Simulation summary

[r2SCAN meta-GGA] MgZr4Pd (P4/mmm): quadrupole coupling size (Pd) = 116 MHz, highest NQR line (Pd) = 34.9 MHz